r2SCAN+rVV10//rev-vdW-DF2 predicts that the elementary step Rh(hfac)(CO)2* → Rh(hfac)(CO)* + CO* on O-precovered Rh(211) (5.6 O/nm²) (1.78 nm² cell, hfac: hexafluoroacetylacetonate) (remark: the same calculation in rev-vdW-DF2 missed its lab check on clean surfaces' barriers; the slab's lower magnetic state isn't used) has an activation energy (E_a) relative to the adsorbed reactant state of 0.19 eV and an apparent activation barrier, referenced to the gas-phase reactant of -2.56 eV. r2SCAN+rVV10//rev-vdW-DF2 gives MoBr4* → MoBr3* + Br* on tetragonal MoSi2(112), Si-terminated, 6.5 CH3 nm⁻² precoverage (periodic surface cell of 1.24 square nanometres) (remark: the same calculation in rev-vdW-DF2 missed its lab check on clean surfaces' barriers; the surface itself rearranges; the layer rearranges into a higher form than its reference, and a lower one may exist; an adsorbed state may be short-lived; the layer has a lower arrangement that the search missed; may include a further rebuilding of the surface) an activation energy (E_a) relative to the adsorbed reactant state of 0.94 eV. rev-vdW-DF2 predicts that SiClCH3(ads) → CH3(ads) + SiCl(ads) on C54-TiSi2(131), Si/Ti-terminated, Miller indices referred to axes a < b < c (remark: this method missed its lab check) has an activation energy (E_a) relative to the adsorbed reactant state of 1.33 eV. rev-vdW-DF2 gives the surface step Ir(cyclo[CH2CH2CHCHCH2CHCHCH])(C5H4Et)* → Ir(C5H4Et)* + cyclo[CH2CH2CHCHCH2CHCHCH]* on Ir(100) (remark: this method missed its lab check; an adsorbate's ring lies on the surface, and has nearly left its metal; DFT didn't follow the whole path) an activation energy (E_a) relative to the adsorbed reactant state of 1.33 eV.